Calculated properties

Ti2V2N [P4/mmm] by RPA@r2SCAN (remark: doubtful: it includes the strain energy of another functional's geometry) => enthalpy of mixing ΔH_mix from the Pm3̄m end members Ti₄N and V₄N -20.11 meV atom⁻¹